Computed values

amorphous SiO2 with 4.1 OH/nm², band of the Si-O stretch of OH bonded to Si (mixed with the motion of the slab's own bonds; bend of OH bonded to Si; the lower in wavenumber of 2 such; 3 modes per cell) at the reacting site after the step O-H* + HfCl4 → O-HfCl3* + HCl, A_cell = 1.5 nm²
functional: r2SCAN+rVV10
remark: one small patch, and a learned potential made the glass; the product may have lower forms
average length of the stretching bonds: 1.606 angstrom
Cartesian harmonic force constant k coupling the two atoms along their bond: 30.2 eV/Å²
contribution of the assigned motion to the band: 53 %

Si(001)-(2×1):H surface (termination intact outside the sites involved), band of the antisymmetric Si-H stretch of SiH3 bonded to Ge (2 modes per cell) at the reacting site after the step SiH3CH3(g) → SiH3* + CH3* (at the two atoms of one dimer (bare Ge and bare Ge)), A_cell = 2.4 nm²
functional: rev-vdW-DF2
remark: the product may have lower forms
average length of the stretching bonds: 1.496 angstrom

hydroxylated α-Al2O3(0001), with 15.3 bridging OH per nm², band of the antisymmetric C-H stretch of CH3 bonded to O (one mode per cell) at the reacting site after the step O-H* + Hf(MeCp)2Me(OMe) → O-Hf(MeCp)2(OMe)* + CH4, 1.4 nm² cell
functional: r2SCAN+rVV10
remark: the product may have lower forms
average length of the stretching bonds: 1.096 angstrom
Cartesian harmonic force constant k coupling the two atoms along their bond: 28.5 eV/Å²

bare β-Si3N4(0001), band of the symmetric C-H stretch of CH3 bonded to C (3 modes per cell) at the reacting site after the step Hf(NEtMe)4 → Hf(NEtMe)3* + NEtMe*, 1.5 nm² cell
functional: rev-vdW-DF2
remark: the product may have lower forms
average length of the stretching bonds: 1.103 angstrom